DFT results

O_i point defect near the interface of a-HfO2 on a-InGaZn4O7, 2.8 Å into the amorphous InGaZn4O7 from interface 1, bonded to 1 In + 1 O + 1 Zn at charge +1, bonded to 1 Ga + 3 Zn at charge -2 | HSE06 (remark: one site in one model; a metastable level; the glass itself may hold the carrier; the defect moves or rebonds away from this site; its depth differs with its charge; this method missed its lab check) | (0/-1) charge transition level above the VBM of amorphous InGaZn4O7: 2.18 eV | energy from the 0/-1 transition level up to the amorphous InGaZn4O7 CBM: 0.30 eV | (0/-1) charge transition level above the VBM of amorphous HfO2: 1.87 eV | energy from the 0/-1 transition level up to the amorphous HfO2 CBM: 3.68 eV | (-1/-2) charge transition level above the VBM of amorphous InGaZn4O7: 1.69 eV | energy from the -1/-2 transition level up to the amorphous InGaZn4O7 CBM: 0.78 eV